[r²SCAN] Ba3 Zn5 (space group C2/m): average Bader volume of Ba = 31.5 Å³, average Bader volume of Zn = 26.7 Å³
[r2SCAN+rVV10] C11H12O2 (space group P-1): C 2p electron count per atom (filled states) = 2.8, mean energy of the filled carbon 2p states measured from the valence band edge = -4.38 eV, H 1s electron count per atom (filled states) = 0.7, mean energy of the filled hydrogen 1s states measured from the valence band edge = -4.95 eV, O 2p electron count per atom (filled states) = 4.7, mean energy of the filled oxygen 2p states measured from the valence band edge = -4.31 eV
[r2SCAN+rVV10] SrAg2SiSe4 (space group I222): mean Bader charge on silver atoms = 0.30 e, mean Bader charge on strontium atoms = 1.56 e, mean Bader charge on silicon atoms = 2.23 e, mean Bader charge on selenium atoms = -1.10 e
[r²SCAN] C3 Mg1 S6 Ta6 (space group C2/m): average volume per atom = 15.9 Å^3/atom
[r2SCAN+U] Sr3ScV2O9 (space group P-3m1): resistivity–mean free path product along the worst axis = 68.1 ×10⁻¹⁶ Ω m², current spin polarization = 100 %
[r2SCAN+U+rVV10] Cl5 Li1 Tl2 V1 (space group Cmc21): shortest Li–Cl distance = 2.27 Å, shortest V–Cl distance = 2.48 Å, shortest Tl–Cl distance = 3.05 Å
[r2SCAN+rVV10 shifted to the HSE06 gap] C16H26FeSe2Si2 (space group P-1): long-wavelength refractive index = 1.72, high-frequency dielectric constant = 2.97, real refractive index (589 nm) = 1.75, Δn (long-wavelength limit) = 0.133, birefringence at a wavelength of 589 nm = 0.150, Abbe number V_d = 41
[r²SCAN] Ag9Ge2O8I (space group C2/m): average volume per atom = 16.6 Å^3/atom